Computed values

r²SCAN run on CaIrGa3 (I4mm, No. 107), neutral Ga monovacancy (5-fold site), 25-site supercell finished: electronic density of states near the Fermi level (within about 0.4 eV) = 0.445 states/eV per atom
r2SCAN+D4 run on NaBaBO3 (C2/m, No. 12), H-on-O substitution (site 1 of 2), 1 out of 24 finished: total spin magnetic moment of the cell = 1 μB, largest local spin magnetic moment μ_spin = 0.073 μB
HSE run on YCrO4F (C2/m), neutral O vacancy (site 1 of 3), 28-atom cell finished: mean outward relaxation of the nearest neighbours around the defect = 0.309 Å, maximum host-atom displacement Δr_max = 0.320 Å
HSE run on YCuSb2(100) slab (P4/nmm, No. 129), 8.5 Å thick film finished: E_vac − EF = 4.17 eV
r²SCAN run on geikielite (MgTiO3) (R-3, No. 148), (10-11) surface plane, 16.7 Å thick film finished: ionization potential = 6.49 eV
HSE12 run on GeSbTe3, P substituting for Sb in a sheet, 1 in 8 finished: electronic density of states near the Fermi level (within about 0.4 eV) = 0.376 states/eV per atom
HSE run on Ta2NbIr (P42/mmc) finished: electronic density of states near the Fermi level (within about 0.4 eV) = 0.407 states/eV per atom
LDA run on InBi (P4/nmm, No. 129), As-on-Bi substitution, 1 out of 16 (remark: doubtful: it includes the strain energy of another functional's geometry) finished: energy of substitution = 0.14 eV
r²SCAN run on T′-La2CuO4 (I4/mmm, No. 139), Br-on-O substitution (4-fold site), x_Br = 25% finished: electronic density of states near the Fermi level (within about 0.4 eV) = 0.003 states/eV per atom
GGA-PBEsol run on LaAu3As2 (P-1, No. 2), Ba-on-La substitution, 1 out of 4 finished: energy of substitution = 0.50 eV
GGA-PBEsol run on Mg2Hf2Ti (I4/mmm, No. 139) finished: formation energy from the elements = 0.02 eV atom⁻¹
MACE-MPA-0 (machine-learned potential) run on OsAlO4 (P2_1/c, No. 14) finished: cell volume per atom = 10.0 Å³/atom